DFT results

According to r²SCAN+rVV10, O2 on GaAs(110) where each outermost Ga holds one OH and each outermost As holds one H (molecular adsorption, coverage 0.74 nm⁻²) (remark: the surface is metastable, as it has a lower form; a bond of the surface opens) has a shortest O-As bond length between adsorbate and surface of 2.03 Å, a shortest O-Ga bond length between adsorbate and surface of 1.87 Å and a largest-magnitude change in O-O bond length on adsorption (signed) of 0.268 Å.